DFT results

HISS run on c-silicon, Sn_Si-Ga_Si associate, net spin 0 μB at charge +1 and 1 μB at charge 0 (remark: one charge would lose its carrier to a band; such values missed their lab check) finished: emission width at 0 K (electron capture at charge +1) = 0.14 eV
DD-r²SCAN run on 4H-SiC (P63mc), Mg on Si's site next to Mg on Si's site, on the quasi-cubic site of Si and the quasi-cubic site of Si, net spin 2 μB at charge -2 and 1 μB at charge -3 (remark: the spin is unsure; the pair isn't bound at some charges; such values missed their lab check) finished: emission width at 0 K (electron capture at charge -2) = 0.43 eV, emission width at 0 K (hole capture at charge -3) = 0.27 eV